DFT results

r2SCAN+rVV10 gives a single Ir adatom on 3% biaxially tensile-strained Cu(110) (remark: the adatom is metastable, as it's lower once it enters or rearranges the surface) a d$_{min}$(adatom–Cu) at the lowest-energy adsorption site of 2.39 Å, a height h at the preferred adsorption site, above the top atom of the clean surface of 1.12 Å, a Bader charge at the preferred adsorption site of -0.55 e and a magnitude of the Hirshfeld atomic spin population N↑ − N↓ of the adatom at the minimum-energy site of 0.57 μB.

rev-vdW-DF2 gives NF3 adsorbed on bare Ti(0001) (coverage 0.84 per nm², intact) (remark: the same calculation in r2SCAN+rVV10 missed its lab check; the program warned about an electronic state; at best metastable, as a reacted form is lower in r2SCAN+rVV10) a ΔE$_{ads}$ (negative means binding) of -0.35 eV.

r²SCAN gives an O atom (of a hydroxyl; neighbours In at 2.15 Å (which has 6 O), In at 2.24 Å (6 O), In at 2.39 Å (5 O); H at 0.981 Å; 0.98 Å from the defect) at interstitial H (charge +1; as a hydroxyl; nearest metals Ga at 2.6 Å, In at 2.6 Å, Ga at 2.7 Å, In at 2.8 Å and In at 3.0 Å) in amorphous In-Ga-Zn-O (In:Ga:Zn = 2:3:1) (remark: such values missed their lab check; a learned potential made the glass) a ¹⁷O quadrupolar coupling constant C_Q of -5.37 MHz and an asymmetry parameter η of the electric field gradient tensor of 0.05.

transition-state theory on r2SCAN+rVV10 gives MoO2Cl2 adsorbed on a full inhibitor layer of (dimethylamino)trimethylsilane (bound by SiMe3(NMe2) + H* → SiC3H9* + C2H7N; 2.7 per nm²) on amorphous MoO$_3$ with 4.1 × 10¹⁴ OH/cm² (model of Mo native oxide) (supercell area 1.46 nm², p$_{gas}$ = 10 Pa) (remark: not checked against measurements; a surface atom is drawn up, over an unknown barrier; one patch of a glass that a learned potential made; with estimated vibrations) a common logarithm of the fraction of sites occupied by the intact molecule at equilibrium at 400 °C, disregarding reactions of -10.3.